Simulation summary

A neutral S vacancy (site 4 of 4) in Cd5ZnS4Se2 in P3m1 (36-atom cell, from the pure elements) was studied in PBEsol, where its formation energy equals 2.6 eV.

A neutral Mo antisite on the W site (next to 2 Mo and 6 W) in MoW8 in I4/mmm, tetragonal (27-atom simulation cell, W-rich chemical potentials) was studied in r2SCAN+SOC, where its formation energy equals 0.0 eV.

Within r2SCAN, Zr replacing Ta in Mo2TaTi in P4/mmm, tetragonal (on 1 of 8 sublattice sites) is found to have a substitution energy of 0.8 eV.

Within PBEsol, the (001) surface of CaCo4In6 in I-42m (4.8 Å film) is found to have a work function of 4.2 eV.

Within BLYP, Pt5RhY2 in Pbam, orthorhombic is found to have a density of electronic states g(E) within roughly 0.4 eV on either side of the Fermi level of 0.788 states/eV per atom.

2H-tin(IV) sulfide in P-3m1, trigonal was studied in rev-vdW-DF2, where its calculated band gap Eg equals 1.2 eV. Experimentally, it has a band gap of 2.2 eV (n-type).

Within r2SCAN, Zn replacing In in silver indium diselenide (AgInSe2) in R-3m, rhombohedral (on 1 of 7 sublattice sites) is found to have an a of 3.943 Å, a c lattice constant of 19.75 Å, a ⟨dNN⟩ (dopant site, 6-fold coordination) of 2.705 Å and a per-atom volume change ΔV/V0 of -1.799 %.

A neutral Pt-on-Se antisite (site 9 of 9) in VPt4SSe9 in P3m1 (45-atom cell, from the pure elements) was studied in PET-OMat-S (machine-learned potential) (remark: doubtful: it includes the strain energy of another functional's geometry), where its formation energy equals 1.3 eV.

Within r2SCAN, a (001) slab of Ga4AgCa in C2/m, monoclinic (film 15.5 angstroms in thickness) is found to have a density of electronic states g(E) within roughly 0.2 eV on either side of the Fermi level of 0.394 states/eV per atom.

The (10-10) surface of CoAuCuSn3 in P-3m1 (7.0 Å film) was studied in r2SCAN, where its work function equals 4.3 eV.

Within r2SCAN, Ta5Zr3C8 in Cm, monoclinic is found to have a density of electronic states g(E) within roughly 0.4 eV on either side of the Fermi level of 0.262 states/eV per atom.

Within r2SCAN+SOC, BiInS3 in Pnma is found to have a me* of 0.57 mₑ.

Within PET-OMat-S (machine-learned potential), V3Mo in Cmcm is found to have a minimum optical phonon frequency ω_min at the Γ point (imaginary modes negative) of 168.5 cm⁻¹.

WNb2Si2 in P4/mbm, tetragonal was studied in r2SCAN+SOC, where its cell volume per atom equals 15 Å^3/atom.

Within HSE06+D3, Mg2SrI6 in C2/m, monoclinic is found to have a cell volume per atom of 40 Å^3/atom.

Cu replacing Cd in Zn3CdO4 in Pmn2_1, orthorhombic (on 1 of 4 sublattice sites) was studied in r2SCAN, where its total magnetization of the cell equals 1 μ_B and its largest atomic spin magnetic moment equals 0.662 μ_B.